DFT results

Formula  Space group  System  Method  Remark  Result
tetragonal BaInP  P4/nmm  (110) surface, 9.6 Å film  HSEsol+SOC  -  density of states within about 0.2 eV of the Fermi energy 0.203 states/eV per atom
hexagonal V4C2PS  P-6m2  neutral vanadium vacancy (site 1 of 2), 32-atom cell  r²SCAN-L  -  density of states within about 0.4 eV of the Fermi energy 0.555 states/eV per atom
orthorhombic Ge2SSe  Pmc21  free-standing 2D crystal, 3 layers  DFT (LDA)  -  electron effective mass m* 1.83 m_e
α′-Ag3In  -  Hg replacing In, 1 in 8  DFT-HSE06  doubtful  density of states within about 0.4 eV of the Fermi energy 0.274 states/eV per atom
BaCuBSe3  C2/m  (001) surface, 21.2 Å film  HISS+SOC  -  calculated min. direct gap 2.170 eV
monoclinic Zr4ZnIn  C2/m  -  DFT-HSE06  -  calculated energy gap 0.00 eV
orthorhombic La2RhZn3  Pmm2  -  DFT-HSE06  -  density of states within about 0.4 eV of the Fermi energy 0.617 states/eV per atom
tetragonal Y3Fe2B2N3  I4/mmm  (100) surface, 5.1 Å film  PET-OMat-S (machine-learned potential)  -  surface formation energy 2.07 J m⁻²
cubic Rb2ReI6  Fm-3m  -  SevenNet-l3i5+D3(BJ) (machine-learned potential)  not the ground state  bulk modulus K 14 GPa
tetragonal Sc2HfCu  P4/mmm  (110) surface, 6.7 Å film  HSEsol+SOC  -  calculated energy gap 0.00 eV
orthorhombic Ta2Ti3NbMo10  Amm2  -  DFT-PBEsol  -  density of states within about 0.4 eV of the Fermi energy 0.827 states/eV per atom; shear modulus (VRH average) 80.51 GPa; modulus of elasticity (Hill average) 216.1 GPa; Γ-point frequency of the computational cell's topmost phonon branch 294.6 cm-1; mixing energy relative to TaNb2Mo5 and TaTi2Mo5 in the I4/mmm structure -4.659 meV/atom; VRH Poisson's ratio 0.342
spinel silicon nitride  -  Mg replacing Si (6-fold site), 16.7% Mg  TPSS  -  total spin moment per cell 1.991 μB; maximum local spin moment 0.236 μB
orthorhombic RbAuSe  Cmcm  Hg replacing Au, 1 in 8  DFT-HSE06  -  a 6.897 angstrom; unit-cell edge length b 8.491 angstrom; length of lattice vector c 7.189 angstrom; mean dopant–neighbour distance over the 2 closest atoms 2.799 angstrom; lattice volume change on a per-atom basis 1.563 %
monoclinic Sr2Ag  C2/m  (001) surface, 22.5 Å film  DFT-PBEsol  -  surface formation energy 0.51 J m⁻²
tetragonal HfFe4Ge2  P42/mnm  -  DFT-HSE06  doubtful: it includes the strain energy of another functional's geometry  formation energy -0.18 eV per atom
AuCu4  I4/mmm  (110) surface, 3.8 Å film  DFT-HSE06  doubtful  vacuum work function 4.79 eV
tetragonal Sc4RuPd3  P4/mmm  Ni replacing Ru, 1 in 4  vdW-DF2  -  density of states within about 0.4 eV of the Fermi energy 0.656 states/eV per atom
hexagonal LiTaO2  P63/mmc  (11-20) surface, 7.2 Å film  DFT-r2SCAN  -  surface formation energy 2.44 J m⁻²
cubic CrFeSi  F-43m  -  SevenNet-0 (machine-learned potential)  -  cell volume per atom 13.2 Å^3/atom
GeSi3  Pmm2  neutral Si vacancy (next to 1 Ge and 3 Si), 32-atom cell  DFT-r2SCAN  -  mean outward NN displacement Δr around the defect -0.120 angstrom; max. displacement of host atoms 0.326 angstrom
InS2  C2/m  -  rVV10  -  bulk modulus K 38 GPa
SrWO4  C2/c  Ga substituting for W, 1 in 4  AM05  -  total spin moment per cell 3 μB; maximum local spin moment 0.713 μB
hexagonal Ag6InSb  P-6m2  Cd replacing Ag (site 1 of 2), 1 in 18  DFT-PBEsol  -  density of states within about 0.4 eV of the Fermi energy 0.296 states/eV per atom
monoclinic GeSiO4  Pc  -  SevenNet-0 (machine-learned potential)  -  cell volume per atom 16.1 Å^3/atom